DFT results

- UCoAl intermetallic in P$\bar{6}$2m: DFT (r2SCAN) U 6d PDOS at E$_F$ (states/eV/U atom) 0.45, U 5f PDOS at E$_F$ (states/eV/U atom) 1.26, Co 3d PDOS at E$_F$ (states/eV/Co atom) 0.30, Al 3p PDOS at E$_F$ (states/eV/Al atom) 0.27
- Ta$_3$Mo$_2$Mn intermetallic in Cmmm: DFT (r2SCAN) Ta 5d PDOS at E$_F$ (states/eV/Ta atom) 0.29, Mo 4d PDOS at E$_F$ (states/eV/Mo atom) 0.68, Mn 3d PDOS at E$_F$ (states/eV/Mn atom) 0.69
- lanthanum cobalt iridium silicide (La$_2$CoIr$_3$Si$_4$) in P$\bar{4}$m2: DFT (r2SCAN) La 5d PDOS at E$_F$ (states/eV/La atom) 0.71, La 4f PDOS at E$_F$ (states/eV/La atom) 0.092, Co 3d PDOS at E$_F$ (states/eV/Co atom) 0.74, Ir 5d PDOS at E$_F$ (states/eV/Ir atom) 0.48, Si 3p PDOS at E$_F$ (states/eV/Si atom) 0.40
- CuAu$_4$Zn$_2$Al intermetallic in R$\bar{3}$m: DFT (r2SCAN) Cu 3d PDOS at E$_F$ (states/eV/Cu atom) 0.091, Au 5d PDOS at E$_F$ (states/eV/Au atom) 0.065, Zn 3d PDOS at E$_F$ (states/eV/Zn atom) 0.006, Al 3p PDOS at E$_F$ (states/eV/Al atom) 0.33
- Ni3Co3Te8 in R-3m: DFT (r2SCAN) Ni 3d PDOS at E$_F$ (states/eV/Ni atom) 0.45, Co 3d PDOS at E$_F$ (states/eV/Co atom) 0.45, Te 5s PDOS at E$_F$ (states/eV/Te atom) 0.009, Te 5p PDOS at E$_F$ (states/eV/Te atom) 0.35
- lithium cerium sulfide (Li$_5$Ce$_3$S$_8$) in R$\bar{3}$m: DFT (r2SCAN) Ce 5d PDOS at E$_F$ (states/eV/Ce atom) 0.011, Ce 4f PDOS at E$_F$ (states/eV/Ce atom) 4.23, S 3p PDOS at E$_F$ (states/eV/S atom) 0.006
- Sm$_5$Si$_3$C in P6$_3$/mcm: DFT (r2SCAN) Sm 5d PDOS at E$_F$ (states/eV/Sm atom) 0.80, Si 3p PDOS at E$_F$ (states/eV/Si atom) 0.83, C 2p PDOS at E$_F$ (states/eV/C atom) 0.91
- Zr8C4O in P-4m2: DFT (r2SCAN) Zr 4d PDOS at E$_F$ (states/eV/Zr atom) 0.59, C 2p PDOS at E$_F$ (states/eV/C atom) 0.11, O 2p PDOS at E$_F$ (states/eV/O atom) 0.085
- Sc12Ni5Sb in Immm: DFT (r2SCAN) Sc 3d PDOS at E$_F$ (states/eV/Sc atom) 0.80, Ni 3d PDOS at E$_F$ (states/eV/Ni atom) 0.35, Sb 5s PDOS at E$_F$ (states/eV/Sb atom) 0.009, Sb 5p PDOS at E$_F$ (states/eV/Sb atom) 0.12
- Ba$_2$IrAl$_2$ intermetallic in R$\bar{3}$m: DFT (r2SCAN) Ba 5d PDOS at E$_F$ (states/eV/Ba atom) 0.72, Ir 5d PDOS at E$_F$ (states/eV/Ir atom) 0.37, Al 3p PDOS at E$_F$ (states/eV/Al atom) 0.34
- Sc3IrSi3 in C2/m: DFT (r2SCAN) Sc 3d PDOS at E$_F$ (states/eV/Sc atom) 0.63, Ir 5d PDOS at E$_F$ (states/eV/Ir atom) 0.43, Si 3p PDOS at E$_F$ (states/eV/Si atom) 0.19
- La$_2$Au$_3$Ga$_5$ intermetallic in Ibam: DFT (r2SCAN) La 5d PDOS at E$_F$ (states/eV/La atom) 0.76, La 4f PDOS at E$_F$ (states/eV/La atom) 0.10, Au 5d PDOS at E$_F$ (states/eV/Au atom) 0.11, Ga 4s PDOS at E$_F$ (states/eV/Ga atom) 0.046, Ga 4p PDOS at E$_F$ (states/eV/Ga atom) 0.31
- Ca$_2$Rh$_2$Al$_3$ intermetallic in C2/m: DFT (r2SCAN) Ca 3d PDOS at E$_F$ (states/eV/Ca atom) 0.28, Rh 4d PDOS at E$_F$ (states/eV/Rh atom) 0.32, Al 3p PDOS at E$_F$ (states/eV/Al atom) 0.40
- Zn$_4$GaAl$_4$ intermetallic in I4/mmm: DFT (r2SCAN) Zn 3d PDOS at E$_F$ (states/eV/Zn atom) 0.014, Ga 4s PDOS at E$_F$ (states/eV/Ga atom) 0.21, Ga 4p PDOS at E$_F$ (states/eV/Ga atom) 0.20, Al 3p PDOS at E$_F$ (states/eV/Al atom) 0.29
- TbPt2Si in Pnma: DFT (r2SCAN) Tb 5d PDOS at E$_F$ (states/eV/Tb atom) 0.48, Pt 5d PDOS at E$_F$ (states/eV/Pt atom) 0.16, Si 3p PDOS at E$_F$ (states/eV/Si atom) 0.27
- Sc$_3$TaCo$_4$ intermetallic in Pmmm: DFT (r2SCAN) Sc 3d PDOS at E$_F$ (states/eV/Sc atom) 0.25, Ta 5d PDOS at E$_F$ (states/eV/Ta atom) 0.43, Co 3d PDOS at E$_F$ (states/eV/Co atom) 0.13
- half-Heusler MgPdSb: DFT (r2SCAN) Pd 4d PDOS at E$_F$ (states/eV/Pd atom) 0.26, Sb 5s PDOS at E$_F$ (states/eV/Sb atom) 0.034, Sb 5p PDOS at E$_F$ (states/eV/Sb atom) 0.74
- Ag$_2$BiSbTe$_4$ in I$\bar{4}$m2: r²SCAN+rVV10 Ag 4d PDOS at E$_F$ (states/eV/Ag atom) 0.054, Bi 6s PDOS at E$_F$ (states/eV/Bi atom) 0.025, Bi 6p PDOS at E$_F$ (states/eV/Bi atom) 0.26, Sb 5s PDOS at E$_F$ (states/eV/Sb atom) 0.030, Sb 5p PDOS at E$_F$ (states/eV/Sb atom) 0.45, Te 5s PDOS at E$_F$ (states/eV/Te atom) 0.017
- Zr$_6$Cu$_7$Zn$_{16}$ intermetallic in Fm$\bar{3}$m: DFT (r2SCAN) Zr 4d PDOS at E$_F$ (states/eV/Zr atom) 1.25, Cu 3d PDOS at E$_F$ (states/eV/Cu atom) 0.078, Zn 3d PDOS at E$_F$ (states/eV/Zn atom) 0.014
- CaIrIn4 in Cmcm: DFT (r2SCAN) Ca 3d PDOS at E$_F$ (states/eV/Ca atom) 0.34, Ir 5d PDOS at E$_F$ (states/eV/Ir atom) 0.46, In 5s PDOS at E$_F$ (states/eV/In atom) 0.058, In 5p PDOS at E$_F$ (states/eV/In atom) 0.34
- Sr3Ca5Mn8O21 in P1: r²SCAN+U Sr 4d PDOS at E$_F$ (states/eV/Sr atom) 0.013, Ca 3d PDOS at E$_F$ (states/eV/Ca atom) 0.006, Mn 3d PDOS at E$_F$ (states/eV/Mn atom) 0.22, O 2p PDOS at E$_F$ (states/eV/O atom) 0.071
- strontium nickel palladium germanide (SrNiPdGe$_2$) in I$\bar{4}$m2: DFT (r2SCAN) Sr 4d PDOS at E$_F$ (states/eV/Sr atom) 0.45, Ni 3d PDOS at E$_F$ (states/eV/Ni atom) 0.86, Pd 4d PDOS at E$_F$ (states/eV/Pd atom) 0.35, Ge 4s PDOS at E$_F$ (states/eV/Ge atom) 0.048, Ge 4p PDOS at E$_F$ (states/eV/Ge atom) 0.49
- CoRuIr intermetallic in Cmcm: DFT (r2SCAN) Co 3d PDOS at E$_F$ (states/eV/Co atom) 0.91, Ru 4d PDOS at E$_F$ (states/eV/Ru atom) 1.20, Ir 5d PDOS at E$_F$ (states/eV/Ir atom) 0.84
- calcium nickel silicide (Ca$_2$Ni$_5$Si$_4$) in Fmmm: DFT (r2SCAN) Ca 3d PDOS at E$_F$ (states/eV/Ca atom) 0.42, Ni 3d PDOS at E$_F$ (states/eV/Ni atom) 0.64, Si 3p PDOS at E$_F$ (states/eV/Si atom) 0.47